| compound | symmetry | system | theory | remark | total spin magnetic moment of the cell [μB] | largest atomic spin magnetic moment [μB] |
|---|---|---|---|---|---|---|
| Li2AgInCl6 | R3, #146 | Pb substituting for In (Pb_In), substitution level 1/4 | r²SCAN+rVV10 | - | 1 | 0.114 |
| C40 CrSi2 | P6222 | Fe substituting for Si, 1 in 18 | TM | - | 4.002 | 2.365 |
| CaMo2O4 | Imma | V substituting for Mo, 1 in 8 | GAM | - | 0.925 | 2.179 |
| NaVF4 | P2_1/c, #14 | O substituting for F (O_F) (site 3 of 4), substitution level 1/32 | PBEsol | - | 15 | 1.579 |
| Sr3VN3 | Cmcm | neutral V vacancy, 28-atom cell | r²SCAN+rVV10 | - | 3 | 0.514 |
| Ba3Ti2SnO9 | P-3m1, #164 | neutral Ba vacancy (V_Ba) (site 2 of 2), 30-atom supercell | PBEsol+U | - | 1.996 | 0.508 |
| KNa2BO3 | Pmmn, #59 | Sr substituting for Na (Sr_Na), substitution level 1/8 | LDA | doubtful | 0.004 | 0.001 |
| In5Ga3Te4Se4 | Cm, #8 | neutral In vacancy (V_In) (site 5 of 5), 48-atom supercell | LDA | doubtful: the moment doesn't fit the electron count, so bands are partly filled on this k-mesh | 0.522 | 0.140 |